{"formula": "clean Mo(110)", "case": "loss peak (mostly the C-H stretch of CH3 bonded to N; the lower in wavenumber of 2 such) in the infrared difference spectrum (after less before, reacting groups only, field normal to the surface, 20 cm-1 line width) of the step NMe2* + H* → HNMe2 (earlier: HNMe2 dissociates at a bond to H), lateral cell size 1.1 nm²", "xc": "r²SCAN+rVV10", "remark": "not checked against measurements; the product may have lower forms", "equivalent single-line IR intensity of the bleach (peak-height basis, per cell) [km/mol]": 10}